Calculated properties

Within LDA, Al2GeS (I-42d) (-0.5% biaxial strain in the (110) plane) is found to have an energy relative to the unstrained cell of 0.484 meV/atom and a mean in-plane stress, positive in tension of -0.734 GPa. Br4GeK2 (C2/m) ((001) in-plane biaxial strain of +0.5%) was studied in r²SCAN, where its lowest optical phonon at the zone centre (negative if imaginary) equals -74.30 cm⁻¹, its mean electronic relative permittivity equals 3.708 and its long-wavelength refractive index (mean over directions) equals 1.925. MoIr2Al (P4/mmm) (on the lattice of MoNi2Al) was studied in LDA, where its density of states within about 0.2 eV of the Fermi level equals 0.299 states/eV per atom and its mean Fermi velocity equals 7.075 10⁵ m/s. Within LDA (VWN), AgAu2BaCd (F222) is found to have a density of states within about 0.4 eV of the Fermi level of 0.405 states/eV per atom. Bi2O7Sr2 (Imma) (uniaxially strained by -2.4% along [001]) was studied in CHGNet 0.3.0 (machine-learned potential) (remark: without LO-TO splitting), where its highest zone-center phonon frequency equals 569 cm-1. Within PBEsol, GaAl2B2As5 (Imm2) (remark: without LO-TO splitting) is found to have a highest zone-center phonon frequency of 604 cm-1. Within r²SCAN, YVCu2Te4 (P2/m) is found to have a density of states within about 0.2 eV of the Fermi level of 0.518 states/eV per atom, a spin polarisation near the Fermi level of 69.31 % and a largest spin moment on one atom of 2.510 μB. Within LDA, CNNbTi (P21/m) is found to have a density of states within about 0.2 eV of the Fermi level of 0.334 states/eV per atom. S2SeTeZn4 (I-42m) was studied in r²SCAN, where its formation energy equals -0.8 eV/atom. Within PBEsol, W2TaAl (P42/mmc) is found to have a phonon-limited resistivity at 300 K of 53 μΩ cm. Al3As2B3P4 (P3m1) was studied in r²SCAN-L, where its formation energy equals -0.2 eV/atom. Within r²SCAN, S2SeZn3 (Imm2) is found to have a volume of 21 Å³/atom.